At the r2SCAN level, YSc3Al2N6 (C2/m) shows a unit cell dimension a of 13.59 angstrom, a b-axis length of 3.168 angstrom and a lattice constant c of 6.310 angstrom.
At the r2SCAN level, Sn2Si6C7Ge (Cm, no. 8) shows a unit cell dimension a of 22.43 angstrom, a b-axis length of 3.276 angstrom and a lattice constant c of 5.748 angstrom.
According to r2SCAN, Fe substituting for Ni in Y2NiGe3 (P6/mmm) (1 in 4) has a unit cell dimension a of 8.183 angstrom, a lattice constant c of 4.081 angstrom, a doped-site bond distance d_avg, averaged over the 3 nearest neighbours of 2.282 angstrom and a per-atom volume change ΔV/V_0 of 0.674 %.
According to PBEsol, pyrite PdN2 (Pa-3) has a unit cell dimension a of 4.848 angstrom, a mass density of 7.835 g cm⁻³, a mean nearest-neighbor separation of 1.569 angstrom and a minimum distance between any two atoms of 1.295 angstrom.
At the r2SCAN level, Nb on the Si site (NbSi) in SrSiO3 (Pm-3m, no. 221) (1/8 substitution) shows a unit cell dimension a of 3.714 angstrom, a doped-site bond distance d_avg, averaged over the 6 nearest neighbours of 2.010 angstrom and a per-atom volume change ΔV/V_0 of 4.679 %.
At the PBEsol level, a (010)-oriented film of Rb2AgNbS4 (with a thickness of about 14 Å) shows a unit cell dimension a of 5.836 angstrom, a b-axis length of 12.04 angstrom, a mean nearest-neighbor separation of 2.565 angstrom and a vertical height h between the lowest and highest atoms of 12.26 angstrom.
At the r2SCAN level, Ge2SiC (R3m, no. 160) shows a unit cell dimension a of 3.581 angstrom and a lattice constant c of 17.74 angstrom.
At the r2SCAN level, FeVO4 (Pnc2, no. 30) (remark: not the ground state) shows a unit cell dimension a of 4.800 angstrom, a b-axis length of 4.467 angstrom and a lattice constant c of 5.601 angstrom.
According to HSE06, O on the F site (OF) in BaPbF6 (R-3m, no. 166) (x_O = 2.08%) has a unit cell dimension a of 7.662 angstrom, a lattice constant c of 7.666 angstrom, a mean shortest interatomic distance from the doping site of 2.106 angstrom and a per-atom volume change ΔV/V_0 of 0.230 %.
At the r2SCAN level, Ge on the Si site (GeSi) (site 1 of 2) in SiS2 (C2, no. 5) (1/16 substitution) shows a unit cell dimension a of 18.73 angstrom, a b-axis length of 5.203 angstrom, a lattice constant c of 5.598 angstrom, a doped-site bond distance d_avg, averaged over the 4 nearest neighbours of 2.238 angstrom and a per-atom volume change ΔV/V_0 of 0.613 %.
According to r2SCAN, hexagonal WSi2 has a unit cell dimension a of 4.581 angstrom and a lattice constant c of 6.613 angstrom. As measured, it has a = 4.614, c = 6.414 Å (CrSi2 type, hexagonal, 300 K).
At the r2SCAN level, Mo substituting for Ta (site 2 of 2) in TaNbP2 (C2) (1 in 9) shows a unit cell dimension a of 4.699 angstrom, a b-axis length of 11.42 angstrom, a lattice constant c of 7.430 angstrom, a doped-site bond distance d_avg, averaged over the 6 nearest neighbours of 2.507 angstrom and a per-atom volume change ΔV/V_0 of -0.606 %.
At the r2SCAN level, In3AsSb2 (Cm, no. 8) shows a unit cell dimension a of 6.105 angstrom, a b-axis length of 5.918 angstrom and a lattice constant c of 18.03 angstrom.
At the HSE06 level, Ce on the Hf site (CeHf) in HfO2 (P42/nmc, no. 137) (1/8 substitution) shows a unit cell dimension a of 3.592 angstrom, a lattice constant c of 5.186 angstrom, a doped-site bond distance d_avg, averaged over the 4 nearest neighbours of 2.238 angstrom and a per-atom volume change ΔV/V_0 of 2.708 %.
At the r2SCAN level, Pt9AgCu2 (P4/mmm, no. 123) shows a unit cell dimension a of 3.901 angstrom and a lattice constant c of 11.68 angstrom.
According to r2SCAN, In5GaAlP7 (R3m, no. 160) has a unit cell dimension a of 4.086 angstrom and a lattice constant c of 70.25 angstrom.
According to r2SCAN, LaSn2Sb (P4/mmm) has a unit cell dimension a of 4.684 angstrom and a lattice constant c of 5.106 angstrom.
According to r2SCAN, Ru on the Ir site (RuIr) (6-fold site) in Ir3Ni5Si8 (Cm, no. 8) (1/6 substitution) has a unit cell dimension a of 11.77 angstrom, a b-axis length of 6.642 angstrom, a lattice constant c of 5.261 angstrom, a doped-site bond distance d_avg, averaged over the 6 nearest neighbours of 2.391 angstrom and a per-atom volume change ΔV/V_0 of -0.277 %.
According to r2SCAN, Cl on the S site (ClS) (site 3 of 3) in TiSn3S7Se (R3m, no. 160) (1/14 substitution) has a unit cell dimension a of 7.484 angstrom, a lattice constant c of 17.52 angstrom, a doped-site bond distance d_avg, averaged over the 3 nearest neighbours of 2.765 angstrom and a per-atom volume change ΔV/V_0 of 1.110 %.
According to r2SCAN, As substituting for P in MgIn2P2 (P63/mmc) (1 in 16) has a unit cell dimension a of 3.943 angstrom, a lattice constant c of 17.04 angstrom, a doped-site bond distance d_avg, averaged over the 6 nearest neighbours of 2.735 angstrom and a per-atom volume change ΔV/V_0 of 0.521 %.
According to r2SCAN, Mg15Co (P-6m2, no. 187) has a unit cell dimension a of 6.268 angstrom and a lattice constant c of 10.06 angstrom.
At the r2SCAN level, Cu on the Cd site (CuCd) in cadmoselite (CdSe) (1/18 substitution) shows a unit cell dimension a of 4.306 angstrom, a lattice constant c of 7.058 angstrom, a doped-site bond distance d_avg, averaged over the 4 nearest neighbours of 2.436 angstrom and a per-atom volume change ΔV/V_0 of -1.835 %.
At the r2SCAN level, Ru3GaAl2 (Cmmm) shows a unit cell dimension a of 4.222 angstrom, a b-axis length of 12.68 angstrom, a lattice constant c of 2.988 angstrom, a mass density of 8.866 g cm⁻³, a mean nearest-neighbor separation of 2.579 angstrom and a minimum distance between any two atoms of 2.577 angstrom.
At the r2SCAN level, Zn substituting for Si in HfWSi (Pnma) (1 in 8) shows a unit cell dimension a of 6.919 angstrom, a b-axis length of 3.491 angstrom, a lattice constant c of 8.204 angstrom, a doped-site bond distance d_avg, averaged over the 9 nearest neighbours of 2.702 angstrom and a per-atom volume change ΔV/V_0 of 0.450 %.